PbS2 [I4/mcm], +3.6% uniaxial strain along [100]
functional: DFT (LDA)
volume per atom: 22.5 Å3/atom

Mn3Ni2 [P4/mmm, #123]
functional: DFT-r2SCAN
calculated band gap: 0.00 eV

HfZr2SeS5 [Cm, #8]
functional: r²SCAN+D3(BJ)
remark: doubtful
CBM effective mass: 0.65 m_0

thortveitite-type indium pyrosilicate, uniaxial ε_[001] = +2%, ε_⊥ = 0
functional: HSE06+BSE
n_BSE(589 nm): 1.894

CaH2CdO2Cl2 [P3m1, #156]
functional: DFT-PBEsol
E_form: -1.68 eV/atom

Zr3Rh [Pm-3n]
functional: HSE03+SOC
volume per atom: 19.8 Å3/atom

ordered AlAs0.5P0.5 [R3m, #160]
functional: DFT-PBEsol
calculated lowest direct bandgap: 2.101 eV

Sc2AsTe [R-3m]
functional: OFR2
E_form: -1.43 eV/atom

Na3LuO3 [Pm-3m]
functional: DFT (LDA)
volume per atom: 13.2 Å3/atom

Lu3NbN4 [Cmmm, #65], cell parameters taken from Sc3NbN4
functional: DFT-r2SCAN
average nearest-neighbor distance ⟨d_NN⟩: 2.200 Å
⟨d⟩ from the Lu site to its 6 NNs: 2.245 Å

TiTa2Al4 [I4/mmm, #139]
functional: DFT-PBEsol
remark: without LO-TO splitting
top zone-centre optical mode: 442 cm-1

YSc5WO12 [P1, #1], (001)-plane biaxial strain: -1%
functional: DFT-r2SCAN
volume per atom: 11.6 Å3/atom

ordered Hg0.25Zn0.75O [P-4m2, #115]
functional: DFT-PBEsol
E_form: -1.16 eV/atom

TaMoNiAl [F-43m, #216]
functional: PET-OMat-S (machine-learned potential)
volume per atom: 14.9 Å3/atom

Ta2Nb4C3 [P-3m1, #164]
functional: DFT-PBEsol
near-Fermi-level density of states (DOS, window half-width ≈ 0.2 eV): 0.324 states/eV per atom
VRH shear modulus G: 101.3 GPa
VRH-averaged elastic modulus E: 267.2 GPa
elastic stiffness coefficient c11: 448.9 GPa
elastic stiffness coefficient c12: 155.3 GPa
elastic stiffness coefficient c13: 133.8 GPa

Ag2MnZrSe4 [Fmm2, #42]
functional: DFT-PBEsol
volume per atom: 25.7 Å3/atom